{"compound": "NiRe2O8 (nickel perrhenate)", "space_group": "P-3m1", "system": "biaxially strained by +2% in the (0001) plane", "method": "r2SCAN+rVV10", "total magnetic moment per atom [μB/atom]": 0.18}
{"compound": "FeLiBr4", "space_group": "I-4", "method": "SCAN+rVV10", "remark": "doubtful: it relaxed to a cell whose proportions differ from the given one's by over 8%", "total magnetic moment per atom [μB/atom]": 0.83}
{"compound": "SnFe6Si", "space_group": "P4/mmm", "method": "LDA", "total magnetic moment per atom [μB/atom]": 1.30}
{"compound": "Mg2LaGdSc4Pt4", "space_group": "C2/m", "method": "PBEsol", "total magnetic moment per atom [μB/atom]": 0.61}
{"compound": "FeB (iron monoboride)", "space_group": "Cmcm", "system": "[100]–[001] shear strain: +2.25%", "lab value": "unstrained FeB (Pnma): saturation moment per atom 0.56 μB (extrapolated to 0 K)", "method": "PBEsol", "total magnetic moment per atom [μB/atom]": 0.56}
{"compound": "NiPt2Mg", "space_group": "Cmmm", "system": "[010]–[100] shear strain: +2.25%", "method": "mBEEF", "total magnetic moment per atom [μB/atom]": 0.28}
{"compound": "VClBr3", "space_group": "Pmn21", "system": "under 2 GPa", "method": "HSE06+D3(BJ)", "total magnetic moment per atom [μB/atom]": 0.20}
{"compound": "MoMn3", "space_group": "Immm", "system": "(001)-plane biaxial strain: -2.4%, cell clamped out of plane", "method": "WC", "total magnetic moment per atom [μB/atom]": 0.77}
{"compound": "InFe2Sc", "space_group": "Fm-3m", "method": "r2SCAN", "total magnetic moment per atom [μB/atom]": 1.17}
{"compound": "Cu3Au-type Ni3Mn", "lab value": "saturation moment per atom 1.1 μB (Cu3Au(L1_2) type, ordered, extrapolated to 0 K, highest reported value)", "method": "r2SCAN+rVV10", "total magnetic moment per atom [μB/atom]": 1.38}
{"compound": "Mn3Sc2HfGe3", "space_group": "Amm2", "method": "HSE12s", "total magnetic moment per atom [μB/atom]": 1.21}
{"compound": "GaRh2Mn", "space_group": "Fm-3m", "method": "LDA+SOC", "total magnetic moment per atom [μB/atom]": 1.02}
{"compound": "EuAl2GaSi", "space_group": "I4mm", "method": "r2SCAN", "total magnetic moment per atom [μB/atom]": 1.44}
{"compound": "Rh3NiMn2Sc2", "space_group": "Fmmm", "method": "PBEsol", "total magnetic moment per atom [μB/atom]": 1.11}
{"compound": "eta-manganese(II) nitride", "system": "[001] axis strained by -2.4%, remaining dimensions unchanged", "method": "r2SCAN+rVV10", "total magnetic moment per atom [μB/atom]": 0.00}
{"compound": "Zn3TiSc2", "space_group": "Cmmm", "method": "PBEsol", "total magnetic moment per atom [μB/atom]": 0.03}
{"compound": "MnSrCs2Br6", "space_group": "P-3m1", "method": "HSE06", "total magnetic moment per atom [μB/atom]": 0.50}
{"compound": "wolframite-type nickel molybdate", "system": "uniaxial [100] strain of +1.2%", "method": "PBEsol", "remark": "not the ground state", "total magnetic moment per atom [μB/atom]": 0.33}
{"compound": "ZrCoNi4", "space_group": "F-43m", "system": "at 2.5 GPa", "method": "PBEsol", "total magnetic moment per atom [μB/atom]": 0.36}
{"compound": "NiVSrAs2", "space_group": "I-4m2", "method": "PBEsol+U", "total magnetic moment per atom [μB/atom]": 0.20}
{"compound": "CdI2-type vanadium ditelluride", "method": "r2SCAN+rVV10", "total magnetic moment per atom [μB/atom]": 0.42}
{"compound": "SnCoLi2O4", "space_group": "P2/m", "method": "r2SCAN", "total magnetic moment per atom [μB/atom]": 0.38}
{"compound": "TiV2S3Se3", "space_group": "P3m1", "method": "r2SCAN+D3(BJ)", "total magnetic moment per atom [μB/atom]": 0.23}
{"compound": "Mg2Mn2SeTe3", "space_group": "P-4m2", "method": "r2SCANh", "remark": "not the ground state", "total magnetic moment per atom [μB/atom]": 1.25}